{"formula": "gaseous GeMe3(NiPr2)⁺", "case": "doublet, cation of: (diisopropylamino)trimethylgermane", "xc": "ωB97X-D3(BJ)", "Hirshfeld partial charge on germanium [e]": 0.48, "Hirshfeld charge per methyl ligand [e]": -0.01, "Hirshfeld fragment charge, NiPr₂ [e]": 0.54, "Hirshfeld spin population on the Ge atom": 0.02, "Hirshfeld fragment spin population per methyl ligand": 0.02, "Hirshfeld spin population on the diisopropylamido ligand": 0.94}